When the (11-20) surface of VW2CN2 in P-6m2 (5.7 Å film) is calculated with optB88-vdW, the DOS within ~0.2 eV of EF is 0.549 states/eV per atom.